Calculated properties

| Formula | Space group | Case | Functional | Remark | Result |
|---|---|---|---|---|---|
| 2H-CuO₂Sc | - | point defect Re_Sc, Re doping level: 25% | PBEsol+SOC | doubtful: the moment doesn't fit the electron count, so bands are partly filled on this k-mesh | calculated energy separation between the highest filled and lowest empty states 0.000 eV |
| Al4Sb3P | P-43m | - | r2SCAN50 | - | calculated largest energy gap near the Fermi level 3.420 eV; calculated energy separation between the highest filled and lowest empty states 3.420 eV |
| Ag₈Cu₄La | C2/m, No. 12 | point defect Au_Ag (14-fold site), substituted fraction x = 1/16 | r²SCAN | - | energy of substitution -0.5 eV |
| SrAs | Immm | neutral As vacancy, 32-atom cell, Sr-rich | TPSS | doubtful: it includes the strain energy of another functional's geometry | defect formation enthalpy ΔHf -0.5 eV |